{"formula": "H/Si(100)-(2×1) (1 H per dimer atom) + HF (5.1 nm⁻²)", "case": "recoil ejection of SiF3 from the surface, kick along the outward normal to the group SiF3 as a whole, which has 1 Si-Si bond to the surface and whose Si lies 1.48 Å below the highest atom, 1.18 nm² cell at 0 K", "xc": "r2SCAN+rVV10 on r2SCAN geometries", "remark": "the same calculation in r2SCAN missed its lab check on differences between elements' cohesive energies", "neutral SiF₃ removal energy at frozen geometry [eV]": 3.45}
{"formula": "amorphous HfO2 with 6.7 OH per nm², then modified (added HCl: 5.0 per nm²)", "case": "recoil ejection of HfCl2 from the surface, kick along the outward normal to the group HfCl2 as a whole, which has 4 Hf-O and 1 Hf-Cl bonds to the surface and whose Hf lies 1.85 Å below the highest atom, 1.19 nm² cell at 0 K", "xc": "PBEsol on r2SCAN geometries", "remark": "not checked against measurements; a learned potential made the glass", "neutral HfCl₂ removal energy at frozen geometry [eV]": 15.82}